hexagonal Y₃MnAl₃Ga₂ (P6̄2m, hexagonal), at the lattice parameters of Y₃MnAl₃Si₂ / DFT (PBEsol) / total magnetic moment per atom 0.29 μ_B/atom
trigonal In₅GaP₆ (P3m1, trigonal), under biaxial strain of +2% in the (0001) plane / DFT (r2SCAN) / calculated band gap 0.67 eV